{"formula": "(111) surface of iridium with 25% of its fcc hollows occupied by oxygen in a 2×2 superstructure", "case": "C atom (bonded to H and C, and to O of the surface) of intact adsorbed C2H2, coverage 0.98 per nm²", "xc": "r²SCAN+rVV10", "remark": "a bond of the surface opens", "carbon–hydrogen bond length [Å]": 1.10, "interatomic distance between bonded C atoms [Å]": 1.42, "bond length between adsorbate C and surface O [Å]": 1.26, "vertical distance above the highest heavy atom of the adsorbate-free surface [Å]": 1.3}